Simulation summary

Crystal & Space group & System & Functional & Remark & Result \\
\hline
bixbyite In2O3 & Ia-3 & Ni on In's site, S6-symmetric In site, charge -1, 2 unpaired electrons, no free-carrier scattering, 1e20 defects/cm³ & r2SCAN + T-matrix and Boltzmann transport & this method missed its lab check on dopants that give free carriers; leaves out scattering by the defect's spin or reorientation & mean phonon-defect scattering rate from the mass change alone (0.5 THz) 0.0037 ns⁻¹; mean phonon-defect scattering rate from the mass change alone (1 THz) 0.057 ns⁻¹; mean phonon-defect scattering rate from the mass change alone (1.5 THz) 0.29 ns⁻¹; mean phonon-defect scattering rate from the mass change alone (2 THz) 0.98 ns⁻¹; mean phonon-defect scattering rate from the mass change alone (3 THz) 9.7 ns⁻¹; mean phonon-defect scattering rate from the mass change alone (4 THz) 22 ns⁻¹ \\
β-Ga2O3 & C2/m & iron-on-gallium substitution (FeGa), octahedral Ga site, charge +1, 2 unpaired electrons, no free-carrier scattering, 1e20 defects/cm³ & HSE06 (partly with r2SCAN force constants) + T-matrix and Boltzmann transport & the same calculation in r2SCAN missed its lab check on dopants that give free carriers; leaves out scattering by the defect's spin or reorientation; the change in the bonds probably reaches beyond the atoms calculated & mean phonon-defect scattering rate from the mass change alone (1.5 THz) 0.016 ns⁻¹; mean phonon-defect scattering rate from the mass change alone (2 THz) 0.062 ns⁻¹; mean phonon-defect scattering rate from the mass change alone (3 THz) 0.32 ns⁻¹; mean phonon-defect scattering rate from the mass change alone (4 THz) 2.8 ns⁻¹; mean phonon-defect scattering rate from the mass change alone (6 THz) 5.0 ns⁻¹ \\
zinc-blende InP & F-43m & boron-on-phosphorus substitution (BP), neutral, 2 unpaired electrons, 1e20 defects/cm³ & HSE06 (partly with r2SCAN force constants) + T-matrix and Boltzmann transport & the same calculation in r2SCAN missed its lab check; leaves out scattering by the defect's spin or reorientation; rough, as its electronic state depends on the k-points & mean phonon-defect scattering rate from the mass change alone (0.5 THz) 0.0014 ns⁻¹; mean phonon-defect scattering rate from the mass change alone (1 THz) 0.026 ns⁻¹; mean phonon-defect scattering rate from the mass change alone (1.5 THz) 0.19 ns⁻¹; mean phonon-defect scattering rate from the mass change alone (2 THz) 1.0 ns⁻¹; mean phonon-defect scattering rate from the mass change alone (3 THz) 1.0 ns⁻¹ \\
cubic ZnTe & - & B substituting for Zn, 1E20 defects/cc, defect charge +1, free-carrier scattering off & PBEsol (partly with r2SCAN force constants) + T-matrix and Boltzmann transport & the same calculation in r2SCAN missed its lab check on dopants that give free carriers & mean phonon-defect scattering rate from the mass change alone (0.5 THz) 0.018 ns⁻¹; mean phonon-defect scattering rate from the mass change alone (1 THz) 0.43 ns⁻¹; mean phonon-defect scattering rate from the mass change alone (1.5 THz) 5.2 ns⁻¹; mean phonon-defect scattering rate from the mass change alone (2 THz) 18 ns⁻¹ \\
ZnInGaO4 & R3m & Pt on Ga's site, ordered model, charge -1, Pt relaxed off the site, no free-carrier scattering, 1e20 defects/cm³ & PBEsol (partly with r2SCAN force constants) + T-matrix and Boltzmann transport & the same calculation in r2SCAN missed its lab check on dopants that give free carriers; the real, disordered material conducts heat much less well & mean phonon-defect scattering rate from the mass change alone (0.5 THz) 0.022 ns⁻¹; mean phonon-defect scattering rate from the mass change alone (1 THz) 0.40 ns⁻¹; mean phonon-defect scattering rate from the mass change alone (1.5 THz) 2.8 ns⁻¹; mean phonon-defect scattering rate from the mass change alone (2 THz) 11 ns⁻¹; mean phonon-defect scattering rate from the mass change alone (3 THz) 29 ns⁻¹; mean phonon-defect scattering rate from the mass change alone (4 THz) 36 ns⁻¹ \\
AlSb & F-43m & S on Sb's site, charge +1, no free-carrier scattering, 1e20 defects/cm³ & PBEsol (partly with r2SCAN force constants) + T-matrix and Boltzmann transport & the same calculation in r2SCAN missed its lab check on dopants that give free carriers & mean phonon-defect scattering rate from the mass change alone (0.5 THz) 0.043 ns⁻¹; mean phonon-defect scattering rate from the mass change alone (1 THz) 0.73 ns⁻¹; mean phonon-defect scattering rate from the mass change alone (1.5 THz) 6.5 ns⁻¹; mean phonon-defect scattering rate from the mass change alone (2 THz) 29 ns⁻¹; mean phonon-defect scattering rate from the mass change alone (3 THz) 95 ns⁻¹ \\
4H-SiC & - & rhenium-on-silicon substitution (ReSi), 4H polytype, hexagonal (h) Si site, charge +1, 2 unpaired electrons, no free-carrier scattering, 1e20 defects/cm³ & r2SCAN + T-matrix and Boltzmann transport & this method missed its lab check on dopants that give free carriers; leaves out scattering by the defect's spin or reorientation & mean phonon-defect scattering rate from the mass change alone (2 THz) 3.6 ns⁻¹; mean phonon-defect scattering rate from the mass change alone (3 THz) 44 ns⁻¹; mean phonon-defect scattering rate from the mass change alone (4 THz) 640 ns⁻¹; mean phonon-defect scattering rate from the mass change alone (6 THz) 140 ns⁻¹; mean phonon-defect scattering rate from the mass change alone (8 THz) 63 ns⁻¹; mean phonon-defect scattering rate from the mass change alone (12 THz) 68 ns⁻¹ \\
B4 ZnO & - & platinum-on-zinc substitution (PtZn), neutral, 2 unpaired electrons, Pt relaxed off the site, 1e20 defects/cm³ & PBEsol (partly with r2SCAN force constants) + T-matrix and Boltzmann transport & the same calculation in r2SCAN missed its lab check; leaves out scattering by the defect's spin or reorientation; the longest shear waves are probably too slow; sensitive to a small gap between the defect's levels & mean phonon-defect scattering rate from the mass change alone (0.5 THz) 0.054 ns⁻¹; mean phonon-defect scattering rate from the mass change alone (1 THz) 1.1 ns⁻¹ \\
sapphire (Al2O3) & - & tantalum-on-aluminum substitution (TaAl), neutral, 2 unpaired electrons, 1e20 defects/cm³ & r2SCAN + T-matrix and Boltzmann transport & this method missed its lab check; leaves out scattering by the defect's spin or reorientation & mean phonon-defect scattering rate from the mass change alone (2 THz) 4.0 ns⁻¹; mean phonon-defect scattering rate from the mass change alone (3 THz) 61 ns⁻¹; mean phonon-defect scattering rate from the mass change alone (4 THz) 560 ns⁻¹; mean phonon-defect scattering rate from the mass change alone (6 THz) 88 ns⁻¹; mean phonon-defect scattering rate from the mass change alone (8 THz) 70 ns⁻¹; mean phonon-defect scattering rate from the mass change alone (12 THz) 43 ns⁻¹ \\